Simulation summary

Task: estimate the r2SCAN with HSE06 band edges result for a tellurium antisite on the germanium site in BaGeTeO6 [P-6c2] (in the growth that favours it most) (remark: further charges may be stable).
Answer: formation energy with the Fermi level at midgap 0.60 eV